- cubic Cu (Fm-3m), solute W on the (111) surface, unreconstructed vicinal (557), step type: A (close-packed, square microfacet), terrace width: 12.4 Å, coverage: 1 W/7.6 Å of step: r²SCAN+rVV10 on rescaled PBEsol geometries (remark: not checked against measurements) terrace-to-step segregation energy (lowest-energy site on each, positive for enrichment at steps) 0.28 eV, change in step formation energy per unit length when W moves from a terrace site to a step site -37 meV/Å, log₁₀(θ_step/θ_terrace) for the most favorable step and terrace sites in the dilute Boltzmann limit at 25 °C 4.8, log₁₀(θ_step/θ_terrace) for the most favorable step and terrace sites in the dilute Boltzmann limit at 200 °C 3.0, log₁₀(θ_step/θ_terrace) for the most favorable step and terrace sites in the dilute Boltzmann limit at 400 °C 2.1
- hexagonal Ru (P6_3/mmc), solute Sn on the (0001) surface, close-packed B step with a triangular microfacet, on unreconstructed stepped (01-19) with terraces averaging 10.5 Å wide between alternating A- and B-type steps, one Sn every 8.1 Å along the step: RPBE on rescaled PBEsol geometries (remark: not checked against measurements) terrace-to-step segregation energy (lowest-energy site on each, positive for enrichment at steps) 0.33 eV, change in step formation energy per unit length when Sn moves from a terrace site to a step site -41 meV/Å, log₁₀(θ_step/θ_terrace) for the most favorable step and terrace sites in the dilute Boltzmann limit at 25 °C 5.6, log₁₀(θ_step/θ_terrace) for the most favorable step and terrace sites in the dilute Boltzmann limit at 200 °C 3.5, log₁₀(θ_step/θ_terrace) for the most favorable step and terrace sites in the dilute Boltzmann limit at 400 °C 2.5
- cubic Mo (Im-3m), solute Ag on the (110) surface, on unreconstructed stepped (5 4 -1) with 11.5 Å terraces and step edges parallel to [1-11], one Ag every 8.1 Å along the step direction: RPBE on rescaled PBEsol geometries (remark: not checked against measurements; a single point with large forces left, so relaxing it would change the energy) terrace-to-step segregation energy (lowest-energy site on each, positive for enrichment at steps) 0.30 eV, change in step formation energy per unit length when Ag moves from a terrace site to a step site -36 meV/Å, log₁₀(θ_step/θ_terrace) for the most favorable step and terrace sites in the dilute Boltzmann limit at 25 °C 5.1, log₁₀(θ_step/θ_terrace) for the most favorable step and terrace sites in the dilute Boltzmann limit at 200 °C 3.2, log₁₀(θ_step/θ_terrace) for the most favorable step and terrace sites in the dilute Boltzmann limit at 400 °C 2.3